a collision-limit estimate on PBE0-D3(BJ) with Lindemann falloff gives the gas-phase reaction RuH2(PF3)4 → Ru(PF3)4 + H2 (remark: not checked against measurements) a log10 of an upper bound on the rate constant in s⁻¹ (300 °C, in 100 Pa of N2) of 2.2.

a collision-limit estimate on CCSD(T)//PBE0-D3(BJ) with Lindemann falloff gives the gas-phase reaction Al(CH3)ClI → Al(CH3)Cl + I (remark: not checked against measurements) a log10 of an upper bound on the rate constant in s⁻¹ (300 °C, in 100 Pa of N2) of -15.7.

a collision-limit estimate on ωB97M-V//PBE0-D3(BJ) with Lindemann falloff gives the gas-phase reaction Al(C2H5)2(EtCp) → Al(cyclo[C(CH2)CHCHCHCH])(C2H5)2 + CH3 (remark: not checked against measurements) a log10 of an upper bound on the rate constant in s⁻¹ (300 °C, in 100 Pa of N2) of -10.3.

a collision-limit estimate on ωB97M-V//PBE0-D3(BJ) with Lindemann falloff gives the gas-phase reaction Sc(Me-amd)Cp2 → ScCp2 + Me-amd (Me-amd: N,N'-dimethylacetamidinate) (remark: not checked against measurements; unsure, as CCSD(T) disagrees) a log10 of an upper bound on the rate constant in s⁻¹ (300 °C, in 100 Pa of N2) of -18.8.

a collision-limit estimate on CCSD(T)//PBE0-D3(BJ) with Lindemann falloff predicts that the gas-phase reaction NbF3 → NbF2 + F (remark: not checked against measurements; a ground state's spin is unsure) has a log10 of an upper bound on the rate constant in s⁻¹ (300 °C, in 100 Pa of N2) of -35.4.

a collision-limit estimate on ωB97M-V//PBE0-D3(BJ) with Lindemann falloff predicts that the gas-phase reaction cyclo[CH2CH2CH2CH2CH2CH2CHCH] → cyclo[CH2CH2CH2CH2CH2CHCHCH] + H (remark: not checked against measurements) has a log10 of an upper bound on the rate constant in s⁻¹ (300 °C, in 100 Pa of N2) of -15.0.

a collision-limit estimate on CCSD(T)//PBE0-D3(BJ) with Lindemann falloff predicts that the gas-phase reaction Pt(CH3)3Cp → Pt(CH3)2Cp + CH3 (remark: not checked against measurements) has a log10 of an upper bound on the rate constant in s⁻¹ (300 °C, in 100 Pa of N2) of -2.0.

a collision-limit estimate on ωB97M(2)//PBE0-D3(BJ) with Lindemann falloff predicts that the gas-phase reaction Ir(cod)Cp → IrCp + cod (cod: 1,5-cyclooctadiene) (remark: not checked against measurements; the products need a change of spin) has a log10 of an upper bound on the rate constant in s⁻¹ (300 °C, in 100 Pa of N2) of -27.9.

a collision-limit estimate on CCSD(T)//PBE0-D3(BJ) with Lindemann falloff predicts that the gas-phase reaction CH3NCO → CH3 + NCO (remark: not checked against measurements) has a log10 of an upper bound on the rate constant in s⁻¹ (300 °C, in 100 Pa of N2) of -17.2.

a collision-limit estimate on PBE0-D3(BJ) with Lindemann falloff predicts that the gas-phase reaction EtCpH → EtCp + H (EtCpH: 1-ethylcyclopentadiene) (remark: not checked against measurements) has a log10 of an upper bound on the rate constant in s⁻¹ (300 °C, in 100 Pa of N2) of -12.5.

a collision-limit estimate on CCSD(T)//PBE0-D3(BJ) with Lindemann falloff gives the gas-phase reaction SiBr2Cl2 → SiBrCl2 + Br (remark: not checked against measurements) a log10 of an upper bound on the rate constant in s⁻¹ (300 °C, in 100 Pa of N2) of -18.0.

a collision-limit estimate on CCSD(T)//PBE0-D3(BJ) with Lindemann falloff predicts that the gas-phase reaction Ir(hfac)(CO)2 → Ir(hfac)(CO) + CO (hfac: hexafluoroacetylacetonate) (remark: not checked against measurements) has a log10 of an upper bound on the rate constant in s⁻¹ (300 °C, in 100 Pa of N2) of -7.5.